First-principles data

| crystal | space group | system | functional | remark | result | lab value |
|---|---|---|---|---|---|---|
| Tl5PbSi3 | P21/m | - | r2SCAN | - | crystal density 8.97 g/cm^3; signed distance to the hull of all other phases (positive above) 38 meV per atom; cohesion energy 2.99 eV per atom | - |
| Cr2WN3 | P63/mmc | - | r2SCAN | - | net magnetic moment μ 0.00 μ_B/atom | - |
| Ta5Re2Os8Al5 | I4/m | (110)-oriented surface | r2SCAN | - | workfunction 4.40 eV | - |
| Cr2CuAs2 | P21/m | - | r²SCAN+rVV10 | the magnetic order is undecided | largest atom-resolved magnetic moment 3.18 Bohr magnetons; saturation magnetisation μ_0M_s 0.23 T; abs(P(EF)) 28 %; energy of the lowest non-ferromagnetic order relative to the ferromagnetic state -9 meV per magnetic atom | - |
| Ti2V11Al3 | Pm-3m | - | r2SCAN | - | formation energy per atom -0.23 eV per atom | - |
| Hf6MnCo9Si2 | P-3m1 | - | r2SCAN | - | cell volume per atom 13.6 Å³/atom | - |
| VMn7C | P4/mmm | (110) surface | r2SCAN | - | surface energy γ 1.57 J m⁻² | - |
| BaPdAl2O5 | Ama2 | - | r2SCAN | - | crystal density 4.80 g/cm^3; signed distance to the hull of all other phases (positive above) 91 meV per atom; cohesion energy 5.68 eV per atom | - |
| MnHf2TaN5 | C2/m | - | r2SCAN | - | largest atom-resolved magnetic moment 3.48 Bohr magnetons; saturation magnetisation μ_0M_s 0.00 T; abs(P(EF)) 0.00 %; energy of the lowest non-ferromagnetic order relative to the ferromagnetic state -86 meV per magnetic atom | - |
| FeScRuO5 | P21/c | - | r²SCAN+U | - | calculated minimum direct energy gap 0.69 eV | - |
| lithium iodide | Fm-3m | - | r²SCAN+rVV10 | - | bulk modulus K 23 GPa | bulk modulus = 17 GPa (298 K) |
| In2Ge2Te5 | P-31m | - | r²SCAN+rVV10 | - | cell volume per atom 31.4 Å³/atom | - |